Simulation summary

Formula	Symmetry	Case	Method	Result
ZrNbCN	R3m, no. 160	(11-20) surface plane, t_film = 6.4 Å	GGA-PBEsol	mean distance to the nearest neighbour 2.106 Å; distance between the film's outermost nuclei 4.777 Å; shortest distance between two atoms 2.033 Å
tetragonal gamma-LiAlO2	-	(0 0 1) surface plane, t_film = 4.7 Å	GGA-PBE	mean distance to the nearest neighbour 1.742 Å; distance between the film's outermost nuclei 3.349 Å; shortest distance between two atoms 1.677 Å
Mg3CuCl8	P2/m, no. 10	2D sheet, 2-layer-thick film	PBE+D3(BJ)	mean distance to the nearest neighbour 2.467 Å; height between the outermost atoms 8.625 Å; mean spacing of the layers 5.842 Å
monoclinic Y2O3	C2/m, no. 12	(1 0 0) surface plane, t_film = 11.3 Å	GGA-PBEsol	mean distance to the nearest neighbour 2.211 Å; distance between the film's outermost nuclei 10.28 Å; shortest distance between two atoms 2.158 Å
InAlAsSb	P3m1, no. 156	(11-20) surface plane, t_film = 13.0 Å	GGA-PBEsol	mean distance to the nearest neighbour 2.542 Å; distance between the film's outermost nuclei 11.42 Å; shortest distance between two atoms 2.409 Å
PdPtSbBi	P3m1, no. 156	(11-20) surface plane, t_film = 8.4 Å	GGA-PBEsol	mean distance to the nearest neighbour 2.664 Å; distance between the film's outermost nuclei 6.859 Å; shortest distance between two atoms 2.605 Å
CoNiSi4	R-3m	(11-20) surface, 5.7 Å film	GGA-PBEsol	mean distance to the nearest neighbour 2.290 Å; distance between the film's outermost nuclei 3.814 Å; shortest distance between two atoms 2.272 Å
Au4Ag	R-3m, no. 166	(10-11) surface plane, t_film = 5.0 Å	GGA-PBEsol	mean distance to the nearest neighbour 2.752 Å; distance between the film's outermost nuclei 4.372 Å; shortest distance between two atoms 2.743 Å
K4PtNi	R-3m, no. 166	(11-20) surface plane, t_film = 5.3 Å	GGA-PBEsol	mean distance to the nearest neighbour 3.103 Å; distance between the film's outermost nuclei 2.946 Å; shortest distance between two atoms 3.087 Å
trigonal BaSi2	P-3m1, no. 164	(11-20) surface plane, t_film = 10.2 Å	GGA-PBE	mean distance to the nearest neighbour 2.741 Å; distance between the film's outermost nuclei 8.819 Å; shortest distance between two atoms 2.373 Å
HfTaSe4	P2/m, no. 10	2D sheet, layer number N = 1	PBE+D3(BJ)	mean distance to the nearest neighbour 2.620 Å; height between the outermost atoms 3.282 Å; lattice constant a 3.579 Å; lattice constant b 6.218 Å
Ca2Au2Pb	P4/mbm	(100) surface, 3.9 Å film	DFT-LDA	mean distance to the nearest neighbour 2.890 Å; distance between the film's outermost nuclei 2.238 Å; shortest distance between two atoms 2.863 Å
Cd4SSe3	Cm	(010) surface, 4.3 Å film	GGA-PBEsol	mean distance to the nearest neighbour 2.505 Å; distance between the film's outermost nuclei 2.784 Å; shortest distance between two atoms 2.442 Å
SnGeSeTe	P21/m, no. 11	2D sheet, layer number N = 1	rev-vdW-DF2	mean distance to the nearest neighbour 2.720 Å; height between the outermost atoms 2.778 Å; lattice constant a 4.202 Å; lattice constant b 4.660 Å
Ga2AlAsSb2	I-4m2, no. 119	(1 0 0) surface plane, t_film = 10.7 Å	GGA-PBEsol	mean distance to the nearest neighbour 2.730 Å; distance between the film's outermost nuclei 9.095 Å; shortest distance between two atoms 2.609 Å
Sn2SSe	Pmn21, no. 31	(1 0 0) surface plane, t_film = 8.2 Å	GGA-PBE	mean distance to the nearest neighbour 2.633 Å; distance between the film's outermost nuclei 6.399 Å; shortest distance between two atoms 2.513 Å